Computed values

1. SiMe2(NCC(F)F)2, 150 °C: B3LYP-D3(BJ) energies with OrbMol vibrations in transition-state theory log (base 10) of the selectivity factor for oxide 10.1
2. BMe(C(F)F)Cl, 100 °C: B3LYP-D3(BJ) energies with OrbMol vibrations in transition-state theory log (base 10) of the selectivity factor for oxide -5.28